DFT results

- YBi$_{2}$O$_{4}$Cl in P4/mmm: HSE06 hybrid DFT calculated min. direct gap 2.74 eV
- LuAgOTe in P4bm: HSE06 hybrid DFT calculated min. direct gap 1.90 eV
- CaV2O6 in C2/m: HSE06 hybrid DFT calculated min. direct gap 4.44 eV
- Li$_{4}$PbO$_{4}$ in P-43m: HSE06 hybrid DFT calculated min. direct gap 3.18 eV, density ρ 5.20 g cm⁻³, energy relative to competing phases 43 meV atom⁻¹ [experiment: Li4PbO4 (orthorhombic, Cmcm): density 4.98 g/cm³]
- Sr(BrO$_{3}$)$_{2}$ in Fdd2: HSE06 hybrid DFT calculated min. direct gap 6.22 eV
- Li$_{2}$BeSe$_{2}$ in P-4m2: HSE06 hybrid DFT calculated min. direct gap 2.96 eV, density ρ 3.53 g cm⁻³, energy relative to competing phases 180 meV atom⁻¹
- Rb$_{2}$CaF$_{4}$ in I4/mmm: r2SCAN meta-GGA calculated min. direct gap 6.80 eV
- Lu$_{3}$BeSiAsS$_{6}$ in P6$_{3}$: r2SCANh calculated min. direct gap 2.76 eV, density ρ 5.68 g cm⁻³, energy relative to competing phases 126 meV atom⁻¹